Simulation summary

Sn4SSe7, Sb substituting for Se (site 7 of 7) in a sheet, 1 in 21; r2SCAN+rVV10; work function Φ: 5.91 eV